Simulation summary

| Compound | Symmetry | System | Method | Remark | Result |
|---|---|---|---|---|---|
| SnAlSbO6 | #163 | W incorporated on the Sb sublattice | r2SCAN with HSE06 band edges | further charges may be stable | transition level above valence band (+1/0) 3.15 eV; transition level below conduction band (+1/0) 0.41 eV |
| Cu2GeS3 | #44 | S-on-Ge antisite defect | DFT-HSE06 | - | transition level above valence band (0/-1) 0.44 eV; transition level below conduction band (0/-1) 0.21 eV |
| La2W2O9 | P-1 | La on W's site, site 2i at 0.34 0.35 0.8 | r2SCAN with HSE06 band edges | - | transition level above valence band (+3/+2) 0.63 eV |
| PtNa2Se2 | #36 | H in an interstitial position | DD-RSH-CAM | - | transition level above valence band (+1/-1) 1.34 eV; transition level below conduction band (+1/-1) 1.04 eV |
| BiCuPdSe3 | P212121 | Pd on Bi's site | DFT-HSE06 | further charges may be stable | transition level above valence band (+1/0) 0.15 eV; transition level below conduction band (+1/0) 0.85 eV; transition level above valence band (0/-1) 0.79 eV; transition level below conduction band (0/-1) 0.21 eV |
| rhombohedral AlLaO3 | - | missing Al atom adjacent to N incorporated on the O sublattice | DFT-r2SCAN | the host may rearrange around N_O–v_Al(+4) | transition level above valence band (+4/+2) 0.65 eV |
| amorphous AlN | - | Ru on Al's site, mean over sites | DFT-r2SCAN | the same calculation in HSE06 failed its lab check in oxides; a learned potential made the glass | transition level above valence band (+3/+2) -0.60 eV; transition level above valence band (+2/+1) 0.00 eV; transition level above valence band (+1/0) 1.00 eV; transition level above valence band (0/-1) 1.80 eV; transition level above valence band (+3/+1) -0.30 eV |
| paratellurite (TeO2) | - | Cu in an interstitial position | r2SCAN with HSE06 band edges | - | transition level above valence band (+3/+2) 0.26 eV |
| orthorhombic Ca2Ge | - | N incorporated on the Ge sublattice | DFT-HSE06 | - | transition level above valence band (+1/0) 0.50 eV; transition level below conduction band (+1/0) 0.24 eV |
| SnPbTe2 | #160 | Bi incorporated on the Pb sublattice | DFT-HSE06 | further charges may be stable | transition level above valence band (+1/-1) 0.07 eV; transition level below conduction band (+1/-1) 0.46 eV |
| double perovskite CaBa2TeO6 | - | missing Te atom | DD-RSH-CAM | - | transition level above valence band (+4/+3) 1.40 eV; transition level below conduction band (+4/+3) 5.49 eV |
| V4Bi6CaO20 | #2 | missing vanadium atom, 2i site at (0.06, 0.27, 0.76) | r2SCAN with HSE06 band edges | - | transition level above valence band (+3/+2) 0.54 eV |
| BaSiP2O8 | #12 | Nb incorporated on the Si sublattice | r2SCAN with HSE06 band edges | - | transition level above valence band (+1/0) 3.66 eV; transition level below conduction band (+1/0) 3.74 eV; transition level above valence band (0/-1) 5.38 eV; transition level below conduction band (0/-1) 2.02 eV; transition level above valence band (-1/-2) 6.20 eV; transition level below conduction band (-1/-2) 1.19 eV |
| LiNbO3-type MgTiO3 | R3c | Mg vacancy | DFT-HSE06 | - | transition level above valence band (+4/+3) 0.46 eV; transition level below conduction band (+4/+3) 4.65 eV; transition level above valence band (+2/+1) 1.14 eV |
| CdO | #225 | S incorporated on the O sublattice | r2SCAN with HSE06 band edges | further charges may be stable | transition level above valence band (+2/0) 0.01 eV; transition level below conduction band (+2/0) 0.89 eV |
| Pt3Ta2Se8 | #55 | Mo incorporated on the Ta sublattice | DFT-HSE06 | further charges may be stable | transition level above valence band (+1/0) 0.64 eV; transition level below conduction band (+1/0) 0.53 eV |